{"formula": "Mn1 Pd4 Zn1", "sg": "C2/m, no. 12", "xc": "r2SCAN", "shortest Pd–Zn bond length [Å]": 2.60, "shortest Mn–Pd bond length [Å]": 2.63}